Crystal & Case & Theory & Remark & A_iso(³³S) [MHz] & Anisotropic ³³S hyperfine parameter b (A∥ = a + 2b) [MHz] \\
\hline
monoclinic HfO₂ & S_O-S_O, charge +1, spin 1/2, on the O site with 3 Hf at a mean 2.08 Å and the O site with 3 Hf at a mean 2.08 Å, about C1 symmetry, nucleus: S with 3 Hf at 2.42 to 2.60 Å, 1 S at 2.54 Å and 4 O at 2.60 to 2.78 Å, part of the defect and with the most spin & HSE & this charge is never the stable one; the isotropic part lacks core polarization & 24.4 & 54.0 \\
AlN & O_N-S_N, charge +1, spin 1/2, about C1 symmetry, nucleus: S with 4 Al at 2.21 to 2.28 Å, part of the defect, 2.28 Å from the atom with the most spin & DD-PBE0 on HSE06 geometries & this charge is never the stable one; the isotropic part lacks core polarization & -0.79 & 0.04 \\
c-BN & C_B-S_N, charge +1, spin 1/2, about C3v symmetry, nucleus: S with 3 B at 1.77 Å and 1 C at 1.99 Å, part of the defect, 1.99 Å from the atom with the most spin & HSE & the isotropic part lacks core polarization & 158 & 16.5 \\
α-quartz SiO₂ & S_O-Zr_Si, charge +1, spin 1/2, about C1 symmetry, nucleus: S with 1 Si at 2.13 Å and 1 Zr at 2.75 Å, part of the defect and with the most spin & r²SCAN on HSE06 geometries & the isotropic part lacks core polarization & 49.9 & 81.4 \\
cubic diamond (C) & O_C-S_C, charge +1, spin 1/2, about Cs symmetry, nucleus: S with 3 C at 1.68 to 1.72 Å, part of the defect, 2.71 Å from the atom with the most spin & DD-PBE0 on HSE06 geometries & the isotropic part lacks core polarization & 27.0 & 2.14 \\